Computed values

We ran r²SCAN+rVV10 on a loss peak (mostly the O-H stretch of hydrogen-bonded OH bonded to Si) in the infrared difference spectrum (after less before, reacting groups only, field normal to the surface, 20 cm-1 line width) of the step O-H* + Hf(NMe2)4 → O-Hf(NMe2)3* + HNMe2 on 4H-SiC(0001) surface with each topmost Si atom terminated by one OH group (1.0 nm² cell) (remark: not checked against measurements; an idealized termination; the product may have lower forms) and found that its integrated IR intensity of a single line as high as the loss peak, per cell is 60 km/mol.
We ran r²SCAN+rVV10 on a loss peak (mostly the Ge-H stretch of GeH bonded to three Ge) in the infrared difference spectrum (after less before, reacting groups only, field normal to the surface, 20 cm-1 line width) of the step I* + H* → HI(g) (at facing atoms of two dimer rows (Ge-I and Ge-H)) on otherwise clean Ge(001)-2×1 (2.6 nm² cell) (remark: not checked against measurements; the product may have lower forms) and found that its integrated IR intensity of a single line as high as the loss peak, per cell is 14 km/mol.